- orthorhombic MoCrRh₄ (Amm2, #38): r2SCAN meta-GGA PDOS(EF) of molybdenum 4d orbitals per eV per atom of Mo 0.67, PDOS(EF) of chromium 3d orbitals per eV per atom of Cr 0.81, PDOS(EF) of rhodium 4d orbitals per eV per atom of Rh 0.86
- hexagonal Mg₁₄FeZn (P-6m2, #187): r2SCAN meta-GGA PDOS(EF) of iron 3d orbitals per eV per atom of Fe 1.53, PDOS(EF) of zinc 3d orbitals per eV per atom of Zn 0.004
- hexagonal Ti₆IrTe₂ (P-62m, #189): r2SCAN meta-GGA PDOS(EF) of titanium 3d orbitals per eV per atom of Ti 1.01, PDOS(EF) of iridium 5d orbitals per eV per atom of Ir 0.25, PDOS(EF) of tellurium 5s orbitals per eV per atom of Te 0.006, PDOS(EF) of tellurium 5p orbitals per eV per atom of Te 0.029
- Y2Ti4Co3N3 (C2/c): r2SCAN meta-GGA PDOS(EF) of yttrium 4d orbitals per eV per atom of Y 0.50, PDOS(EF) of titanium 3d orbitals per eV per atom of Ti 0.74, PDOS(EF) of cobalt 3d orbitals per eV per atom of Co 0.83, PDOS(EF) of nitrogen 2p orbitals per eV per atom of N 0.087
- monoclinic Sr₄Ru₄O₁₁ (Pm, #6): r2SCAN meta-GGA PDOS(EF) of strontium 4d orbitals per eV per atom of Sr 0.052, PDOS(EF) of ruthenium 4d orbitals per eV per atom of Ru 1.08, PDOS(EF) of oxygen 2p orbitals per eV per atom of O 0.16
- hexagonal Y₃Pt₂Zn₃ (P-62m, #189): r2SCAN meta-GGA PDOS(EF) of yttrium 4d orbitals per eV per atom of Y 0.95, PDOS(EF) of platinum 5d orbitals per eV per atom of Pt 0.15, PDOS(EF) of zinc 3d orbitals per eV per atom of Zn 0.006
- cubic Ti₃Ge (Pm-3m, #221): r2SCAN meta-GGA PDOS(EF) of titanium 3d orbitals per eV per atom of Ti 0.91, PDOS(EF) of germanium 4s orbitals per eV per atom of Ge 0.012, PDOS(EF) of germanium 4p orbitals per eV per atom of Ge 0.27
- ScRhCuAl (F-43m): r2SCAN meta-GGA PDOS(EF) of scandium 3d orbitals per eV per atom of Sc 0.61, PDOS(EF) of rhodium 4d orbitals per eV per atom of Rh 0.53, PDOS(EF) of copper 3d orbitals per eV per atom of Cu 0.15, PDOS(EF) of aluminum 3p orbitals per eV per atom of Al 0.50